crystal & space group & system & theory & remark & result \\
\hline
copper & Fm-3m & point defect V_Cu & RPBE & the same calculation in r2SCAN missed its lab check on diffusion in compounds, but not in pure metals & E_mig 0.69 eV; total diffusion activation energy (formation + migration) 1.68 eV \\
TiAlN2 & I4_1/amd & Ni_i diffusion, chemically ordered alloy & optB86b-vdW on r2SCAN geometries & not checked against measurements & migration barrier Em (∥ [100]) 1.23 eV; Em (3D) 1.26 eV; formation energy of the highest transition state for Ni migration, referenced to bulk Ni 7.19 eV \\
diffusion of the O vacancy along the (101) twin boundary in monoclinic ZrO2 & - & q = +2 & HSE06 hybrid DFT & not checked against measurements; no finite-size charge correction & [010] migration barrier 1.38 eV; [-101] migration barrier 0.78 eV; lowest-direction migration energy relative to bulk 0.03 eV \\
dimolybdenum nitride & I4_1/amd & Ti_i diffusion & RPBE on r2SCAN geometries & not checked against measurements; the host's order may not be its lowest; the perfect host can distort, which makes this less sure; the ideal crystal is unstable in this method; a lower, rearranged form of the interstitial may be missing; a lower path may be missing & migration barrier Em (∥ [100]) 0.31 eV; Em (3D) 0.58 eV; formation energy of the highest transition state for Ti migration, referenced to bulk Ti 4.63 eV \\
anatase (titanium dioxide) & - & Zr_i diffusion, path: the lowest for long-range travel, charge +4 & r2SCAN meta-GGA & not checked against measurements & E_mig 2.06 eV; pressure derivative of the migration barrier, dE_m/dP -2.9 Å3; biaxial strain sensitivity of the activation energy for migration, (001) plane, tension positive 36 meV/%; lowest (signed) strain coefficient of the migration energy among orientations, under uniaxial tension along [100] -111 meV/%; maximum strain derivative of the migration barrier over orientations, uniaxial stress along [100] (tensile strain positive) 140 meV/% \\
HfN & Fm-3m & Zn migration by the vacancy mechanism, on Hf's site, paired with a vacancy of Hf & optB86b-vdW on r2SCAN geometries & not checked against measurements; activation energies built on it missed their lab check & Em (3D) 3.84 eV; highest saddle-point energy for solute jumps, relative to the most stable solute–vacancy pair 0.59 eV \\
CaSi2 & R-3m & Ca vacancy & RPBE & the same calculation in r2SCAN missed its lab check on diffusion in compounds; a lower path may exist & Em along c 4.75 eV; activation enthalpy for diffusion parallel to c, ΔHf + ΔHm, at stoichiometry and 300 °C 5.57 eV \\
the Ni adatom on Al-terminated CsCl-type NiAl(111) & - & ideal cut, lowest-energy termination & r2SCAN meta-GGA & this method missed its lab check on pure metals' adatoms; this ideal face wouldn't be stable in equilibrium & energy barrier to migration 1.54 eV \\
titanium disilicide & Fddd & Ti–Si vacancy pair, a < b < c & r2SCAN meta-GGA & this method missed its lab check on diffusion in compounds; a lower path may exist & energy barrier for migration in the a direction, Em 1.59 eV; Qa (E_f + Em), stoichiometric crystal at 300 °C 6.12 eV; migration energy along the b axis 1.59 eV; activation energy for diffusion along b (formation + migration), stoichiometric crystal at 300 °C 6.12 eV; Em along c 1.59 eV; activation enthalpy for diffusion parallel to c, ΔHf + ΔHm, at stoichiometry and 300 °C 6.12 eV \\
dititanium nitride & P4_2/mnm & vacancy-assisted Ru migration, substitutional on the Ti site, paired with V_Ti & r2SCAN meta-GGA & not checked against measurements; activation energies built on it missed their lab check & Em (3D) 2.78 eV; highest saddle-point energy for solute jumps, relative to the most stable solute–vacancy pair 2.78 eV \\
molybdenum phosphide & P-6m2 & vacancy-assisted Ru migration, substitutional on the Mo site, paired with V_Mo & RPBE on r2SCAN geometries & not checked against measurements; a structure wasn't relaxed in its final electronic state; a saddle isn't fully relaxed; activation energies built on it missed their lab check & Em in the (001) plane 3.76 eV; upper bound on the 3D migration barrier 5.18 eV; highest saddle-point energy for solute jumps, relative to the most stable solute–vacancy pair 2.47 eV \\
TiN & Fm-3m & Ru migration by the vacancy mechanism, on N's site, paired with a vacancy of N & optB86b-vdW on r2SCAN geometries & not checked against measurements; activation energies built on it missed their lab check & Em (3D) 2.77 eV; highest saddle-point energy for solute jumps, relative to the most stable solute–vacancy pair 0.58 eV \\
single Al vacancy on Al3Zr(111) (L1_2 phase, Al/Zr termination) & - & ideal bulk termination & DFT (PBEsol) & the same calculation in r2SCAN missed its lab check on pure metals' adatoms & energy barrier to migration 1.13 eV; activation energy Q for diffusion, formation plus migration, at exact stoichiometry and 300 °C 2.91 eV \\
the Al vacancy on fcc Al(110) & - & in a larger cell of 160 sites, ideal cut & r2SCAN meta-GGA & this method missed its lab check on pure metals' adatoms; this ideal face wouldn't be stable in equilibrium & energy barrier to migration parallel to [-110] 0.58 eV; diffusion barrier Em perpendicular to [-110] 0.58 eV \\
diffusion of the interstitial H in bulk Al3Sc & - & - & RPBE & the same calculation in r2SCAN missed its lab check & E_mig 0.14 eV \\
Ta2C & P-3m1 & Co migration by the interstitial mechanism & PBEsol on r2SCAN geometries & not checked against measurements & Em in the (001) plane 2.57 eV; upper bound on the 3D migration barrier 3.66 eV; formation energy of the highest transition state for Co migration, referenced to bulk Co 6.26 eV \\
CuAl2 & I4/mcm & Pd migration by the vacancy mechanism, on Al's site, paired with a vacancy of Al & optB86b-vdW on r2SCAN geometries & not checked against measurements; activation energies built on it missed their lab check & migration barrier Em (∥ [001]) 0.73 eV; upper bound on the 3D migration barrier 0.78 eV; highest saddle-point energy for solute jumps, relative to the most stable solute–vacancy pair 0.78 eV \\
Si adatom on Si-terminated fluorite NiSi2(311) & - & non-reconstructed surface, lowest-γ termination & r2SCAN meta-GGA & this method missed its lab check on pure metals' adatoms; a lower path may exist; this ideal face wouldn't be stable in equilibrium & energy barrier to migration parallel to [0-11] 1.03 eV; diffusion barrier Em perpendicular to [0-11] 1.19 eV \\
tantalum & Im-3m & vacancy-assisted Ru migration, substitutional on the Ta site, paired with V_Ta & r2SCAN meta-GGA & not checked against measurements & Em (3D) 1.99 eV; highest saddle-point energy for solute jumps, relative to the most stable solute–vacancy pair 1.99 eV; solute–vacancy binding energy (positive = attractive) 0.27 eV \\
fcc platinum & - & Pt diffusion via vacancies, path: a nearest-neighbour hop & DFT (PBEsol) & - & E_mig 1.38 eV \\
Ta4N5 & I4/m & Ag_i diffusion & HSE06 on r2SCAN geometries & not checked against measurements; a lower path may be missing; a hybrid on so coarse a k-mesh is unreliable in a metal & migration barrier Em (∥ [001]) 4.01 eV \\
Mo3Si & Pm-3n & Mo vacancy & r2SCAN meta-GGA & this method missed its lab check on diffusion in compounds & E_mig 1.41 eV; sum of defect formation energy and migration barrier, stoichiometric crystal at 300 °C 3.44 eV \\
Zr3Al & Pm-3m & interstitial Al & DFT (PBEsol) & the same calculation in r2SCAN missed its lab check on diffusion in compounds & E_mig 0.07 eV; sum of defect formation energy and migration barrier, stoichiometric crystal at 300 °C 4.11 eV \\
diamond cubic Si & Fd-3m & K migration by the interstitial mechanism, path: the lowest for long-range travel, charge +1 & DFT (PBEsol) & - & E_mig 1.37 eV \\
4H-silicon carbide & - & Zn_i diffusion, path: the lowest for long-range travel within one plane, charge +2 & HSE06 hybrid DFT & not checked against measurements & E_mig 1.38 eV; pressure derivative of the migration barrier, dE_m/dP 1.1 Å3; biaxial strain sensitivity of the activation energy for migration, (001) plane, tension positive 102 meV/%; lowest (signed) strain coefficient of the migration energy among orientations, under uniaxial tension along [100] 24 meV/%; maximum strain derivative of the migration barrier over orientations, uniaxial stress along [100] (tensile strain positive) 68 meV/% \\
calcium adatom on the calcium-terminated (111) face of C15-phase Al2Ca & - & most stable of the surface-atom displacements tried in the original surface cell & r2SCAN meta-GGA & this method missed its lab check on pure metals' adatoms; uses lower magnetic states in which it wasn't relaxed; this form of the face wouldn't be stable in equilibrium & energy barrier to migration 0.33 eV; activation energy Q for diffusion, formation plus migration, at exact stoichiometry and 300 °C 1.65 eV \\
Al atom adsorbed on the Al-terminated (11-1) surface of CuAl (space group C2/m) & - & topmost atoms moved to the most stable positions found in the ideal cut's cell, axes with β = 125° & RPBE & the same calculation in r2SCAN missed its lab check on pure metals' adatoms; a lower path may exist; another, rearranged cut of this plane is lower; this form of the face wouldn't be stable in equilibrium & diffusion barrier Em perpendicular to [1-10] 0.81 eV \\
molybdenum & Im-3m & diffusion of the Sn_Mo-V_Mo complex, path: the lowest for long-range travel & RPBE & - & E_mig 1.62 eV \\
cobalt disilicide & Fm-3m & vacancy-assisted Ni migration, substitutional on the Co site, paired with V_Co & r2SCAN meta-GGA & not checked against measurements; an upper bound; activation energies built on it missed their lab check & Em (3D) 2.66 eV; highest saddle-point energy for solute jumps, relative to the most stable solute–vacancy pair 2.44 eV \\
beta-gallium oxide & C2/m & diffusion of the Al_Ga-V_Ga complex, path: the lowest for long-range travel along one line, charge -3 & DFT (PBEsol) & depends on the cell's size; not checked against measurements & E_mig 2.36 eV \\
diffusion of the interstitial H in bulk CsCl-type IrAl & - & - & RPBE & not checked against measurements & E_mig 0.55 eV \\
ruthenium aluminide & Pm-3m & vacancy-assisted Sn migration, substitutional on the Al site, paired with V_Al & optB86b-vdW on r2SCAN geometries & not checked against measurements; a structure wasn't relaxed in its final electronic state; activation energies built on it missed their lab check & Em (3D) 3.15 eV; highest saddle-point energy for solute jumps, relative to the most stable solute–vacancy pair 3.14 eV \\